When a neutral S atom on Ge's site in clean Ge(111)-2x2, adatom model (1.66 nm² surface cell) is calculated with RPBE//r²SCAN+rVV10 (remark: r2SCAN+rVV10 missed its lab check; the dopant has lost some of that site's bonds), the energy change on moving the atom from the sixth atomic layer into an adatom's place, negative if favourable is -1.39 eV.
When a neutral Bi atom on Si's site in clean Si(111)-2×2 with adatoms (1.54 nm² cell) is calculated with RPBE//r²SCAN+rVV10 (remark: r2SCAN+rVV10 missed its lab check; the reference's carrier lies at the surface, so it depends on that one's depth), the energy change on moving the atom from the sixth atomic layer into an adatom's place, negative if favourable is -2.32 eV, the segregation energy L6 → L1 (under adatom), negative = favourable is -1.46 eV, the energy change on moving the atom from the sixth atomic layer to a threefold top-layer site, negative if favourable is -1.98 eV, the subsurface segregation energy from layer 6 to layer 2, negative if favored is -0.83 eV and the E_seg(6→3), negative = favourable is -0.50 eV.